Simulation summary

- Mn2AlAu in P4/mmm: RPA@PBEsol (remark: doubtful: it includes the strain energy of another functional's geometry) formation energy per atom -0.2 eV/atom
- Nb3MoRu2 in P4/mmm, (001) in-plane biaxial strain of -2%: DFT (r2SCAN) calculated Eg 0.0 eV
- CoTiF6 in Fm-3m, cell parameters taken from MnTiF6: DFT (PBEsol) bulk modulus B0 63 GPa
- Nb8AlCr3Mo4 in Pm-3m: DFT (LDA) electronic density of states near the Fermi level (within about 0.4 eV) 0.940 states/eV per atom
- Nb2NiAl3 in P63/mmc: rSCAN electronic density of states near the Fermi level (within about 0.4 eV) 0.463 states/eV per atom
- Rb2ZnSnTe4 in I-42m: sX-LDA calculated Eg 1.3 eV
- LaFCl2 in R3m: PBEsol+D3 (remark: doubtful: it relaxed to a cell whose proportions differ from the given one's by over 8%) calculated min. direct gap 4.102 eV
- ScInAl2O6 in Cm, on the lattice of InGaAl2O6: DFT (r2SCAN) minimum optical phonon frequency ω_min at the Γ point (imaginary modes negative) 67.56 cm^-1, average high-frequency dielectric constant 3.736, polarization-averaged long-wavelength refractive index 1.933